Calculated properties

With PBE+D3(BJ), we obtain for an atomically thin sheet of SSeW (bilayer, 0° twist, S at the hollow site) (remark: doubtful) an electron affinity of 3.3 eV.
With DFT (PBEsol), we obtain for GeSiSn$_2$ [P2/m] (superlattice, 1/1 stacking) a density of states N(E) averaged over approximately E$_F$ ± 0.4 eV of 0.198 states/eV per atom.
With DFT (PBE), we obtain for Heusler Co2MnSb [Fm-3m] a density of states N(E) averaged over approximately E$_F$ ± 0.4 eV of 0.443 states/eV per atom, a spin polarisation near the Fermi level of 8.83 % and a maximum spin magnetic moment on a single atom of 3.474 Bohr magnetons.
Calculations on Cu$_2$MnS$_2$Se$_2$Sn [Fmm2] (superlattice, 1/1 stacking) with rSCAN yield a net magnetization of 0.6 μ_B/atom.
With HSE06@PBE, we obtain for S$_2$SeTeZn$_4$ [P$\bar{4}$m2] (superlattice, 3/3 stacking) a calculated bandgap energy of 1.7 eV.
With PBE+D3(BJ), we obtain for a sheet of HfSTe (two layers, parallel, S over Hf) a bilayer binding energy of 0.428 J/m^2.
Calculations on intermetallic FeCoNi [I4mm] with r2SCAN meta-GGA yield a density of states N(E) averaged over approximately E$_F$ ± 0.4 eV of 0.769 states/eV per atom, a spin polarisation near the Fermi level of -67.53 % and a maximum spin magnetic moment on a single atom of 2.825 Bohr magnetons.
Calculations on an atomically thin sheet of BiSbTe$_3$ (180°-twisted bilayer, Te-on-Bi stacking) with DFT-LDA (remark: doubtful) yield an electron affinity of 4.7 eV.
With PET-OMat-S (machine-learned potential), we obtain for PbSSeSn [R3m] an average volume per atom of 27 Å³/atom.
Calculations on an atomically thin sheet of indium telluride InTe (two monolayers stacked with a 180° twist, tellurium above tellurium) with PBE+D3(BJ) yield an electron affinity of 3.9 eV.
With PET-OMAD-S+D3(BJ) (machine-learned potential), we obtain for an atomically thin sheet of tin sulfide SnS$_2$ (180°-twisted bilayer, S-on-Sn stacking) a bilayer binding energy of 0.464 J/m^2.
With r2SCAN+D3(BJ), we obtain for an atomically thin sheet of indium gallium sulfide InGaS$_2$ (remark: doubtful) an IP of 6.5 eV.
Calculations on AlB$_2$N$_4$Sc [P3m1] (superlattice, 2/2 stacking) with PET-MAD-S 1.6 (machine-learned potential) yield a ΔH$_f$ of -0.9 eV atom⁻¹.
Calculations on a sheet of MoS2 (two layers, turned 180°, S over Mo) with HSEsol yield a calculated bandgap energy of 1.8 eV.
Calculations on the zirconium scandium ruthenium carbide ZrScRu$_6$C$_2$ [P4/mmm] (superlattice, 1/1 stacking) with MS2 yield a density of states N(E) averaged over approximately E$_F$ ± 0.4 eV of 0.357 states/eV per atom.
Calculations on TiNbCuRuAl₄ [P4̄m2, no. 115] (superlattice, 2/2 stacking) with revPBE yield an average volume per atom of 15 Å³/atom.